tetragonal BaAl4Ge2Si (P4/mmm) by SG4 (remark: doubtful: it includes the strain energy of another functional's geometry) → ΔEf -0.20 eV per atom
rhombohedral Pb2BiNbO6 (R3) by rVV10 → electron effective mass 0.86 m_0
monoclinic Sc4N2O3 (C2/m) by r²SCAN+D3(BJ)-ATM (remark: doubtful: it includes the strain energy of another functional's geometry) → ΔEf -2.96 eV per atom
tetragonal CsK2Au3 (P4/mmm) by PET-OMat-S (machine-learned potential) → atomic volume 35.2 A^3/atom
rhombohedral ZnSiN2 (R3m), biaxially strained by -1.5% in the (10-10) plane by ωB97X → calculated VBM–CBM gap 7.22 eV
TlMgRhI6 (P312) by HSE06 → lowest optical phonon frequency at Γ (imaginary shown as negative) 21.28 cm⁻¹
rhombohedral Sc2Co3Ga (R-3m), under an applied pressure of 5 GPa by rVV10 → atomic volume 13.9 A^3/atom
rhombohedral K4ZnBi2 (R-3m) by r2SCAN → ΔEf -0.48 eV per atom
Ge2ClF5 (I4mm) by HSE06 → ΔEf -2.05 eV per atom
cubic MgScCu2 (Fm-3m), biaxially strained by +1% in the (111) plane by SevenNet-l3i5 (machine-learned potential) → atomic volume 16.2 A^3/atom
fluorite CaF2, biaxially strained by +3% in the (110) plane by HSE06 → calculated VBM–CBM gap 9.11 eV; vs lab value: unstrained CaF2 (Fm-3m): band gap 12.6 eV
kesterite Cu2ZnGeS4 (I-4), +3% biaxial strain in the (100) plane by r2SCAN → lowest optical phonon frequency at Γ (imaginary shown as negative) 81.18 cm⁻¹